First-principles data

We ran r2SCAN on r2SCAN+rVV10 geometries on a Xe atom (bonded to 2 F) of intact adsorbed XeF2 on clean anatase TiO2(101) surface (surface coverage 0.86 nm⁻²) (remark: at best metastable, as a reacted form is lower) and found that its ground-state q_Bader(Xe) is 1.24 e.